First-principles data

1. trigonal CoAu5In2Bi2 (P3m1): DFT-PBEsol V/N 21.2 A^3/atom
2. orthorhombic Sc2Se2Te (Immm): PET-OMat-S (machine-learned potential) heat of formation -1.52 eV per atom
3. Cu2CdSnTe4 (I-4): r2SCAN+SOC (remark: doubtful: it includes the strain energy of another functional's geometry) energy per atom referenced to the I-42m atomic arrangement 2.580 meV atom⁻¹
4. Ca2CuRh3 (R-3m): DFT (LDA) electronic density of states near the Fermi level (within about 0.2 eV) 1.007 states/eV per atom
5. trigonal CsSrBiBr6 (P-31c): DFT-PBEsol heat of formation -1.60 eV per atom
6. Ga3B2SbN3As3 (P31m): MACE-MPA-0 (machine-learned potential) heat of formation -0.01 eV per atom
7. monoclinic LiBiO2 (P2_1/m): HSE06+D3(BJ) (remark: doubtful) hole effective mass (harmonic mean over directions) 6.759 m_0
8. monoclinic NbVIr10 (C2/m): DFT-r2SCAN mass density 19.97 g cm⁻³, mean nearest-neighbor separation 2.676 Å, unit-cell parameter a 7.712 Å, unit cell dimension b 7.732 Å, lattice parameter c 6.076 Å, angle between the a and c axes of the conventional cell 108.5 degrees
9. orthorhombic SrPd5Ge2 (Immm): TM calculated energy gap 0.00 eV
10. SrSbVO5 (P-1), -2% biaxial strain in the (100) plane: DFT-PBEsol (remark: doubtful) electron effective mass m* 2.54 m_0
11. Ga5AlP4Sb2 (Pmm2): DFT-r2SCAN calculated energy gap 0.67 eV
12. rhombohedral Ta2ZnC (R-3m): DFT-HSE06 bulk modulus K 191 GPa
13. trigonal HfSn4S4Se6 (P3m1), +2% biaxial strain in the (0001) plane: optPBE-vdW optical transition energy (median) 3.652 eV, strain energy 7.343 meV atom⁻¹, average in-plane stress (tensile positive) 2.220 GPa
14. tetragonal VCrPt2 (P4/mmm): DFT-PBEsol (remark: doubtful: the run may have ended in a false, metastable or unconverged electronic or spin state) V/N 13.4 A^3/atom
15. Ta2SnTe6 (C2/m): DFT-HSE06 (remark: doubtful: it includes the strain energy of another functional's geometry) heat of formation -0.32 eV per atom
16. MgZnSiAl2 (I4mm), on the lattice of MgZnGaAl2: DFT (LDA) electronic density of states near the Fermi level (within about 0.2 eV) 0.414 states/eV per atom